Calculated properties

Calculations on BaY2NiO5 (space group P4/mbm) with r2SCAN meta-GGA yield a ρ_calc of 6.38 g/cm³, a decomposition energy ΔEd (compound minus competing phases) of 1 meV atom⁻¹ and a crystal binding energy relative to isolated atoms of 6.30 eV per atom.